optB86b-vdW gives a bilayer of GaSe-type GaInTe2 (Te-Ga-In-Te from the bottom) on GaSe-type GaInTe2 (Te-In-Ga-Te from the bottom) in AbbA BccB stacking (atomic planes listed from the bottom, A/B/C for anions and a/b/c for cations) (remark: not checked against measurements) a valence band maximum relative to the vacuum above of -5.204 eV and a conduction band minimum relative to the vacuum above of -4.373 eV.
RPBE on r2SCAN geometries gives vanadium diffusion via vacancies in RhAl (rhodium aluminide) in Pm-3m (substitutional on the Al site, paired with V_Al) (remark: the same calculation in r2SCAN missed its lab check) an activation energy of diffusion at a fixed vacancy concentration of 2.54 eV.
r2SCAN+rVV10 gives the reaction WCl5 → WCl4* + Cl* (dissociative adsorption) on Ag(111) surface, no adsorbates or surface termination groups (surface cell area 1.15 nm²) (remark: this method missed its lab check on barriers) an activation barrier (from the adsorbed state) of 0.39 eV, a transition-state energy (relative to the separated reactants) of -1.67 eV, a reverse barrier of 0.16 eV and an overall barrier (largest rise from any state to a later one) of 0.39 eV.
ωB97X-D3(BJ) predicts that the product complex of the gas-phase ligand exchange MoCp2Cl2 + Al(CH3)3 → Mo(CH3)Cp2Cl + Al(CH3)2Cl (S = 0) (remark: spin-contaminated) has a Mo-Cl distance (bond that the reaction breaks) of 4.10 Å, a Mo-Cl Mayer bond order (bond that the reaction breaks) of 0.02, a Al-C distance (bond that the reaction breaks) of 5.22 Å, a Al-C Mayer bond order (bond that the reaction breaks) of 0.00, a Mo-C distance (bond that the reaction forms) of 2.21 Å and a Mo-C Mayer bond order (bond that the reaction forms) of 1.04.
LAK on r2SCAN geometries gives an O atom (bonded to 2 In and 1 Ga; 3.06 Å from the defect) at an O vacancy (charge 0; the missing O was bonded to 3 In and 1 Ga; nearest metals Ga at 1.6 Å, In at 2.0 Å, In at 2.6 Å, In at 2.6 Å and In at 3.6 Å) in amorphous InGaZnO_x (In/Ga/Zn molar ratio 3/2/1) (remark: such values missed their lab check; a learned potential made the glass) a quadrupole coupling C_Q of ¹⁷O of 5.71 MHz.
hybrid DFT (HSE06) gives a Si dopant on an O site (Si_O) in β-gallium sesquioxide in C2/m (3-coordinated O site next to two Ga_tet, uncharged, Si off-site in the optimized geometry) an on-site force constant of Si (softest direction) of 20.9 eV/Å², an on-site force constant of Si (intermediate direction) of 22.9 eV/Å² and an on-site force constant of Si (stiffest direction) of 26.4 eV/Å².
harmonic transition-state theory on optB88-vdW//rev-vdW-DF2 gives the reaction Ru(PhEt)(chd)* → Ru(cyclo[CH2CHCHCHCHCH])(PhEt)* + H* on Ru(10-15) precovered with 1.2 PhEt per nm² (1.69 nm² cell, PhEt: ethylbenzene, chd: 1,3-cyclohexadiene) (remark: the same calculation in rev-vdW-DF2 missed its lab check on clean surfaces' barriers; may be too fast, as any rise to the separated fragments isn't counted) a log10 of the reaction probability per collision from the gas (300 °C, if the layer doesn't block it) of 0.0.
hybrid DFT (HSE06) gives a Hg dopant on a Hf site (Hg_Hf) in monoclinic hafnium(IV) oxide in P21/c (charge -1, spin 1/2, about C1 symmetry, nucleus: Hg with 6 O at 2.12 to 2.40 Å, part of the defect, 2.21 Å from the atom with the most spin) a net spin on the atom (in its Voronoi cell) of 0.194 electrons, a net s spin on the atom (in its PAW sphere) of -0.026 electrons, a net p spin on the atom (in its PAW sphere) of -0.013 electrons and a net d spin on the atom (in its PAW sphere) of 0.216 electrons.